DFT results

At the PBEsol on HSE06 geometries level, a substitutional aluminum impurity at the zirconium site adjacent to a substitutional tantalum impurity at the zirconium site in m-zirconia (charge -1, spin 1/2, about C1 symmetry, nucleus: Zr with 7 O at 2.04 to 2.28 Å, 3.4 Å from the atom with the most spin) (remark: hardly checked against measurements for such a metal; the isotropic part is numerically unsure by about 3 MHz; the isotropic part lacks core polarization) shows a ⁹¹Zr isotropic hyperfine coupling constant of -12.4 MHz.